Q: What does r2SCAN+D4 give for Rb4SSe [P4/mmm] (remark: without LO-TO splitting)?
A: The top optical phonon is 161 cm⁻¹.

Q: What does HSE give for Al8P5Sb3 [Pm] (+0.75% biaxial strain in the (010) plane) (remark: without LO-TO splitting)?
A: The top optical phonon is 447 cm⁻¹.